MoIr2 (Pmmn), (031) surface by r2SCAN meta-GGA -> work function 4.90 eV
NaAu2Tl (Pmma), (001) surface by r2SCAN meta-GGA -> work function 3.43 eV
CoRu2B (Pnma), (110) surface by r2SCAN meta-GGA -> work function 4.94 eV
Mg2PtHg (Fm-3m), (311) surface by r2SCAN meta-GGA -> work function 4.06 eV
Al3Si2 (R-3m), (01-15) surface by r2SCAN meta-GGA -> work function 4.08 eV
Ca5Sm2Rh (C2/m), (10-1) surface by DFT (PBEsol) -> work function 2.73 eV
TiNb (Cmmm), (010) surface by r2SCAN meta-GGA -> work function 3.99 eV
TaAlSi (Cmcm), (131) surface by r2SCAN meta-GGA -> work function 4.43 eV
Ti4SiN3 (R-3m), (10-14) surface by r2SCAN meta-GGA -> work function 3.22 eV
PtAu4 (R-3m), (0001) surface by r2SCAN meta-GGA -> work function 5.22 eV
NiMoN2 (P6_3/mmc), (10-14) surface by r2SCAN meta-GGA -> work function 4.82 eV
Fe4CoNi2 (R-3m), (10-10) surface by r2SCAN meta-GGA -> work function 4.29 eV